Calculated properties

[MS2] Sn2GeC3Si4 in #8: calculated VBM–CBM gap = 0.0 eV